{"compound": "low-density amorphous InGaZnO4 (5.24 g/cm³)", "system": "In atom (bonded to 6 O; 2.55 Å from the defect) at an O vacancy holding two H (charge +2; as one H on metal and a hydroxyl; the missing O was bonded to 1 In, 1 Ga and 1 Zn; nearest metals Ga at 1.6 Å, Zn at 2.0 Å, Zn at 3.0 Å, In at 3.0 Å and In at 3.6 Å)", "method": "DFT (r2SCAN)", "remark": "not checked against measurements; a learned potential made the glass; without the cell's charged background, about 0.2 eV higher per unit of positive charge; with the core hole its sign may differ", "initial-state In 1s binding-energy shift (relative to its element's mean in the defect-free film) [eV]": 0.09, "initial-state In 1s binding-energy shift (relative to the same atom without the defect) [eV]": 0.32}